formula	space group	theory	remark	energy of mixing from Ga4AlP4Sb and Ga4AlN4Sb in the Imm2 structure [meV/atom]
Ga4AlPN3Sb	Cm	PET-MAD-S 1.6 (machine-learned potential)	doubtful: the cell and its end members may not have kept one structure	107.1